Crystal  Symmetry  System  Theory  Remark  Density of states within about 0.4 eV of the Fermi level [states/eV per atom]
ZrCuSi2  P4/nmm  neutral Si vacancy (4-fold site), 32-atom cell  DFT-PBEsol  doubtful  0.415
RuIr$_3$O$_8$  Cmmm  point defect $\mathrm{F_{O}}$ (site 3 of 3), dopant: F, 12.5%  DFT-PBEsol  -  0.490
Si$_2$CGe  Pmm2  -  GFN1-xTB (tight binding)  -  0.087
WCr2P3  P-6m2  neutral P-on-Cr antisite, 24-atom cell  DFT-PBEsol  -  0.520